[hybrid DFT (HSE06)] wurtzite GaN (P6_3mc), Be(i)–Mn(Ga), charge +1, spin 5/2, about Cs symmetry, nucleus: Ga with 4 N at 1.91 to 1.96 Å, 3.18 Å from the atom with the most spin, mean of 2 alike: ⁶⁹Ga nuclear quadrupole coupling eQV_zz/h = 9.89 MHz, EFG asymmetry (Vxx − Vyy)/Vzz = 0.85, ∫(ρ↑ − ρ↓) dV over the atom's Voronoi cell = 0.009 electrons, spin-up minus spin-down s occupation in the atom's PAW sphere = 0.002 electrons, Np↑ − Np↓ in the atom's PAW sphere = 0.004 electrons, integrated d spin density inside the atomic PAW sphere = 0.002 electrons
[r2SCAN on HSE06 geometries] monoclinic Ga2O3, Zn(Ga)–Ge(Ga), charge +1, spin 1/2, on the Ga site with 4 O at a mean 1.84 Å and the Ga site with 4 O at a mean 1.84 Å, about C1 symmetry, nucleus: Ga with 4 O at 1.81 to 1.91 Å, 1.91 Å from the atom with the most spin: ⁶⁹Ga nuclear quadrupole coupling eQV_zz/h = 26.6 MHz, ∫(ρ↑ − ρ↓) dV over the atom's Voronoi cell = -0.006 electrons